Calculated properties

H at an interstitial site in amorphous In-Sn oxide (In:Sn = 5:1 at. ratio) was studied in DFT-HSE06 (remark: a learned potential made the glass; not checked against measurements; the RPA puts such levels lower in energy), where its standard deviation over samples of the transition level (+1/-1, between each charge's most stable site, counting only the hydride at -1) equals 0.12 eV.
H at an interstitial site in amorphous In-Ge oxide (In:Ge = 5:1 at. ratio) was studied in DD-PBE0 (remark: a learned potential made the glass; not checked against measurements; some of its traps are shallow in r2SCAN, and may ionise in a larger cell), where its standard deviation over samples of the transition level (+1/-1, between each charge's most stable site) equals 0.17 eV.